## (010) MgHf₂O₅ surface (Cmcm), 10.4-Å-thick slab
r²SCAN results
computed smallest valence-to-conduction band gap at the same k-point: 4.111 eV